{"formula": "bare α-Al2O3(0001)", "case": "Cl atom (in Cl2Si; bonded to Si, and to Al of the surface; Cl-Si 2.17 Å, Cl-surface Al 2.39 Å) of the adsorbed product of the step SiCl3* → SiCl2* + Cl* (earlier: Si2Cl6 dissociates at its bond to SiCl3; SiCl3 = trichlorosilyl), coverage 0.73 per nm²", "xc": "r²SCAN+rVV10", "remark": "the product may have lower forms", "height above the topmost non-hydrogen atom of the adsorbate-free surface [Å]": 2.4}
{"formula": "bare GaAs(110)", "case": "Xe atom (no bond to the surface) of reacted XeF2 (split into Xe (with no bond to the surface), F (on Ga) and F (on As)), coverage 0.74 per nm²", "xc": "r²SCAN+rVV10", "remark": "other products may be lower", "height above the topmost non-hydrogen atom of the adsorbate-free surface [Å]": 2.3}
{"formula": "monoclinic HfO2 with a fluorinated (001) face carrying bridging fluorine at an areal density of 7.6 nm⁻²", "case": "C atom (bonded to 3 F and C; C-F 1.33 to 1.37 Å, C-C 1.52 Å) of intact adsorbed hexafluoroacetylacetone (enol), adsorption density 0.95 nm⁻²", "xc": "r²SCAN+rVV10", "remark": "one of several forms of this termination; the surface is metastable, as it has a lower form; at best metastable, as a reacted form is lower", "height above the topmost non-hydrogen atom of the adsorbate-free surface [Å]": 2.2}